DFT results

gaseous HfFCl (name: chlorofluorohafnium) was studied in CCSD(T)//ωB97X-D3(BJ) (remark: not checked against measurements; spin-contaminated), where its first vertical ionization energy equals 8.03 eV, its adiabatic ionization energy equals 7.65 eV, its vertical EA equals 1.00 eV and its adiabatic electron affinity (EA_a) equals 1.17 eV.